Computed values

r²SCAN ΔSCF on r²SCAN+rVV10 geometries gives a C atom (in C5HF6O2; bonded to 3 F and C; one of 2 alike) of reacted hexafluoroacetylacetone (enol) (split into C5HF6O2 (on Hf) and H (on O)) on hydroxylated monoclinic HfO2(-111), with 2.3 terminal OH and 2.3 bridging OH per nm² (coverage 0.76 per nm²) (remark: not checked against measurements; other products may be lower) a C 1s chemical shift relative to C bonded to 3 F and C in gas-phase Hhfac, mean of 2 such atoms of -1.39 eV, an initial-state part of the C 1s shift (relative to C bonded to 3 F and C in gaseous Hhfac, a mean over 2 such atoms) of -0.31 eV and a final-state (screening) part of the C 1s shift (relative to C bonded to 3 F and C in gaseous Hhfac, a mean over 2 such atoms) of -1.08 eV.
RPBE ΔSCF on r²SCAN+rVV10 geometries gives a C atom (in a molecule with no bond to the surface; bonded to 2 H and 2 C; one of 2 alike) of intact adsorbed trimethyl(pyrrolidino)silane on Ru(0001) slab with H adatoms in threefold fcc sites at full monolayer coverage (adsorbate coverage of 0.99 per nm²) (remark: not checked against measurements) a core-level C 1s binding-energy shift (relative to C bonded to 2 H and 2 C in gaseous SiMe3(NC4H8), after adding the adsorbate-free surface's work function) of -1.14 eV.
PBEsol ΔSCF on r²SCAN+rVV10 geometries predicts that a C atom (bonded to O and Ru) of intact adsorbed tricarbonyl(1,3-cyclohexadiene)ruthenium on clean Cu(111) (adsorbate coverage of 1.14 per nm²) (remark: not checked against measurements; partly dissociated, with a bond stretched by over 18%; at best metastable, as a reacted form is lower) has a core-level C 1s binding-energy shift (relative to C bonded to O and Ru in gaseous Ru(chd)(CO)3, after adding the adsorbate-free surface's work function) of -1.70 eV.
r²SCAN ΔSCF on r²SCAN+rVV10 geometries gives a C atom (bonded to H, C and N; 1.6 Å above the adsorbate-free surface's top heavy atom) of intact adsorbed imidazole on surface-hydroxylated m-ZrO2(-111) (4.5 OH_br/nm²) (adsorbate coverage of 0.75 per nm²) (remark: not checked against measurements) a core-level C 1s binding-energy shift (relative to C bonded to H, C and N in gaseous imidazole, 1.37 and 1.37 Å from its heavy neighbours) of -0.24 eV, an initial-state part of the C 1s shift (relative to C bonded to H, C and N in gaseous imidazole, 1.37 and 1.37 Å from its heavy neighbours) of 1.00 eV and a final-state (screening) part of the C 1s shift (relative to C bonded to H, C and N in gaseous imidazole, 1.37 and 1.37 Å from its heavy neighbours) of -1.24 eV.
r²SCAN ΔSCF on r²SCAN+rVV10 geometries predicts that a C atom (in C8H20N2OTa; bonded to 2 H, N and C; one of 2 alike) of the adsorbed product of the step O-Ta(NtBu)(NEt2)2* + H2O → O-Ta(NtBu)(NEt2)(OH)* + HNEt2 (earlier: Ta(NtBu)(NEt2)3 binds at O-H and loses NEt2 as HNEt2) on (0001)-oriented hexagonal La2O3 with a hydroxylated surface carrying 10.0 OH sites per nm² (adsorbate coverage of 0.83 per nm²) (remark: not checked against measurements; one of several forms of this termination; the surface is metastable, as it has a lower form; the product may have lower forms; a little less sure, as it converged slowly) has a core-level C 1s binding-energy shift (relative to C bonded to 2 H, N and C in gaseous Ta(NtBu)(NEt2)3, a mean over 6 such atoms) of -1.43 eV and a final-state (screening) part of the C 1s shift (relative to C bonded to 2 H, N and C in gaseous Ta(NtBu)(NEt2)3, a mean over 6 such atoms) of -0.70 eV.
PBEsol ΔSCF on r²SCAN+rVV10 geometries predicts that a C atom (bonded to 3 F and C; one of 2 alike) of intact adsorbed hexafluoroacetylacetone (enol) on bare (0001)-oriented β-Si3N4 surface (adsorbate coverage of 0.67 per nm²) (remark: not checked against measurements; the surface is metastable, as it has a lower form; at best metastable, as a reacted form is lower) has a C 1s chemical shift relative to C bonded to 3 F and C in gas-phase Hhfac, mean of 2 such atoms of -1.29 eV.
r²SCAN ΔSCF on r²SCAN+rVV10 geometries gives a C atom (bonded to 3 H and C; one of 12 alike) of intact adsorbed Hf(OtBu)4 on a-Al2O3 (7.2 OH/nm²) (adsorbate coverage of 0.45 per nm²) (remark: not checked against measurements; one small patch, and a learned potential made the glass; the surface is metastable, as it has a lower form; partly dissociated, with a bond stretched by over 18%; a bond of the surface opens) a core-level C 1s binding-energy shift (relative to C bonded to 3 H and C in gaseous Hf(OtBu)4) of -0.52 eV, an initial-state part of the C 1s shift (relative to C bonded to 3 H and C in gaseous Hf(OtBu)4) of 0.28 eV and a final-state (screening) part of the C 1s shift (relative to C bonded to 3 H and C in gaseous Hf(OtBu)4) of -0.80 eV.
PBEsol ΔSCF on r²SCAN+rVV10 geometries predicts that a C atom (in C11H21O2; bonded to 3 H and C; one of 6 alike) of reacted 2,2,6,6-tetramethyl-3,5-heptanedione (enol) (turned into C11H21O2 (with H from the slab, on Si)) on silicon (100) surface in the 2×1 reconstruction with one hydrogen atom bonded to each dimer atom (adsorbate coverage of 0.42 per nm²) (remark: not checked against measurements; other products may be lower) has a core-level C 1s binding-energy shift (relative to C bonded to 3 H and C in gaseous Hthd, a mean over 6 such atoms) of -0.97 eV.
RPBE ΔSCF on r²SCAN+rVV10 geometries gives a C atom (bonded to H and 2 C; one of 3 alike) of intact adsorbed pyridine on bare CoSi2(111) slab whose topmost trilayer is Si–Co–Si (adsorbate coverage of 0.91 per nm²) (remark: not checked against measurements) a core-level C 1s binding-energy shift (relative to C bonded to H and 2 C in gaseous pyridine, a mean over 3 such atoms, after adding the adsorbate-free surface's work function) of -0.74 eV.
RPBE ΔSCF on r²SCAN+rVV10 geometries predicts that a C atom (in C9H15Pt; bonded to 2 H and C, and to Pt of the surface) of the adsorbed product of the step Pt(MeCp)Me3 → C9H15Pt* + H* (Pt(MeCp)Me3 dissociates at a C-H bond of the ring's methyl) on clean Pt(111) (adsorbate coverage of 0.94 per nm²) (remark: not checked against measurements; the program warned about the relaxation's electronic state; the product may have lower forms) has a core-level C 1s binding-energy shift (relative to C bonded to H, 2 C and Pt in gaseous Pt(MeCp)Me3, C-C 1.43 Å, C-Pt 2.33 Å, after adding the adsorbate-free surface's work function) of -0.50 eV.
PBEsol ΔSCF on r²SCAN+rVV10 geometries predicts that a C atom (in C5H2F6O2; bonded to O and 2 C, and to Ge of the surface) of reacted hexafluoroacetylacetone (enol) (inserted into a surface Ge-Si bond) on (OH + H)/Si0.5Ge0.5(100) (Si–OH and Ge–H on each dimer, alternate sides of the row) (adsorbate coverage of 0.82 per nm²) (remark: not checked against measurements; one random arrangement of the alloy; other products may be lower) has a C 1s ΔBE (ref. C in gas-phase hfacH, bonded to O and 2 C, bonds to non-H atoms 1.23, 1.43 and 1.54 Å) of -3.20 eV.
RPBE ΔSCF on r²SCAN+rVV10 geometries gives a C atom (in C4H12NSi; bonded to 3 H and Si, and to Ta of the surface) of reacted SiMe3(NMe2) (split into C4H12NSi (on Ta), CH2 (on Ta) and H (on Ta)) on bare θ-TaN(0001), ending in Ta (coverage 1.12 per nm²) (remark: not checked against measurements; the surface is metastable, as it has a lower form; other products may be lower) a core-level C 1s binding-energy shift (relative to C bonded to 3 H and Si in gaseous SiMe3(NMe2), after adding the adsorbate-free surface's work function) of -0.81 eV.
PBEsol ΔSCF on r²SCAN+rVV10 geometries predicts that a C atom (in a molecule with no bond to the surface; bonded to 3 H and N; one of 4 alike) of intact adsorbed tetramethylethylenediamine on α-cristobalite SiO2(101) with 4.9 Q³ silanols/nm² (adsorbate coverage of 0.61 per nm²) (remark: not checked against measurements) has a core-level C 1s binding-energy shift (relative to C bonded to 3 H and N in gaseous tmeda) of 0.58 eV.
HSE06 ΔSCF on r²SCAN+rVV10 geometries gives a C atom (in C4H13N2OSn; bonded to 3 H and N; one of 4 alike) of the adsorbed product of the step O-Sn(NMe2)3* + H2O → O-Sn(NMe2)2(OH)* + HNMe2 (earlier: Sn(NMe2)4 binds at O-H and loses NMe2 as HNMe2) on (010)-oriented β-Ga2O3 with a hydroxylated surface (terminal OH: 5.8 × 10¹⁴ cm⁻², bridging OH: 5.8 × 10¹⁴ cm⁻²) (adsorbate coverage of 0.73 per nm²) (remark: not checked against measurements; the product may have lower forms) a C 1s core-level shift (CLS) referenced to C with 3 H and one N as bonded neighbors in the isolated Sn(NMe2)4 molecule of -0.08 eV.
RPBE ΔSCF on r²SCAN+rVV10 geometries gives a C atom (in C10H9Co2O4; bonded to O and Co; one of 2 alike) of reacted dicobalt hexacarbonyl tert-butylacetylene (split into C10H9Co2O4 (on Ir), 2 × CO (on Ir) and H (on Ir)) on bare Ir(111) (coverage 0.63 per nm²) (remark: not checked against measurements; other products may be lower) a core-level C 1s binding-energy shift (relative to C bonded to O and Co in gaseous CCTBA, a mean over 6 such atoms, after adding the adsorbate-free surface's work function) of -1.95 eV.
HSE06 ΔSCF on r²SCAN+rVV10 geometries gives a C atom (bonded to O and Mo; one of 4 alike) of intact adsorbed Mo(CO)6 on bare Cu2O(111) (coverage 0.81 per nm²) (remark: not checked against measurements; another termination may be more stable; the surface is metastable, as it has a lower form; partly dissociated, with a bond stretched by over 18%; includes a rearrangement of the slab; a bond of the surface opens; less sure, as electrons probably drifted into a level that the hole pulls down) a C 1s XPS binding-energy shift w.r.t. C bonded to O and Mo in gas-phase hexacarbonylmolybdenum(0) of -1.22 eV.